First-principles data

We ran rev-vdW-DF2 on the band of the C-H stretch of CH bonded to two C and Ru (5 modes per cell) at the reacting site after the step O-H* + RuCp2 → O-Ru(C5H5)* + CpH on hydroxylated α-Al2O3(0001), with 15.3 bridging OH per nm² (1.4 nm² cell) (remark: the product may have lower forms) and found that its average length of the bonds undergoing the stretching vibration is 1.091 Å. When the band of the symmetric C-H stretch of CH3 bonded to Si (one mode per cell) at the reacting site before the step SiMe3* → SiMe2* + Me* (earlier: SiMe3(NMe2) dissociates at its bond to NMe2) on clean Ru(0001) (in-plane cell area of 1.0 nm²) is calculated with r²SCAN+rVV10, the average length of the bonds undergoing the stretching vibration is 1.096 Å and the Cartesian harmonic force constant k coupling the two atoms along their bond is 29.6 eV/Å². We ran r²SCAN+rVV10 on the band of the O-H stretch of hydrogen-bonded OH bonded to two Zr (the higher in wavenumber of 2 such; one mode per cell) at the reacting site after the step O-H* + MoO2Cl2 → O-MoO2Cl* + HCl on hydroxylated monoclinic ZrO2(001), with 7.5 bridging OH per nm² (1.1 nm² cell) (remark: the product may have lower forms) and found that its average length of the bonds undergoing the stretching vibration is 0.980 Å, its Cartesian harmonic force constant k coupling the two atoms along their bond is 40.7 eV/Å² and its H···O hydrogen-bond length is 1.92 Å. We ran PBEsol on the band of the Si-H stretch of SiH bonded to three Si (3 modes per cell) at the reacting site before the step Si-H* + Hf(NEt2)4 → Si-Hf(NEt2)3* + HNEt2 on H-terminated Si(100)-(2×1) (one H per dimer atom) (in-plane cell area of 1.2 nm²) and found that its average length of the bonds undergoing the stretching vibration is 1.506 Å. When the band of the antisymmetric N-C stretch of CH3 bonded to N (3 modes per cell) at the reacting site after the step Si-H* + Hf(NMe2)4 → Si-Hf(NMe2)3* + HNMe2 on H-saturated Si0.5Ge0.5(100)-(2×1) with one H per dimerized surface atom (in-plane cell area of 1.2 nm²) is calculated with rev-vdW-DF2 (remark: one random arrangement of the alloy; the product may have lower forms), the average length of the bonds undergoing the stretching vibration is 1.452 Å. We ran rev-vdW-DF2 on the band of the Si-O stretch of OH bonded to Si (mixed with the bend of OH bonded to Si; motion of the slab's own bonds; 6 modes per cell) at the reacting site before the step O-H* + SiMe2(NMe2)2 → O-SiMe2(NMe2)* + HNMe2 on α-cristobalite SiO2(101) with 4.9 single silanols per nm² (1.6 nm² cell) and found that its average length of the bonds undergoing the stretching vibration is 1.645 Å. We ran PBEsol on the band of the symmetric Si-N stretch of NH bonded to two Si (mixed with the symmetric Si-O stretch of O bonded to C and Si; one mode per cell) at the reacting site after the step N-H* + SiPh(OMe)3 → N-SiPh(OMe)2* + MeOH on β-Si3N4(0001) covered with NH2 (6.0 nm⁻²) and NH (6.0 nm⁻²) (in-plane cell area of 1.5 nm²) (remark: the product may have lower forms) and found that its average length of the bonds undergoing the stretching vibration is 1.732 Å. When the band of the C-O stretch of O bonded to C and two Mo (the lower in wavenumber of 2 such; one mode per cell) at the reacting site after the step CoCp(CO)2 → Co(C5H5)(CO)* + CO* on bare Mo(110) (1.1 nm² cell) is calculated with PBEsol (remark: the product may have lower forms), the average length of the bonds undergoing the stretching vibration is 1.350 Å.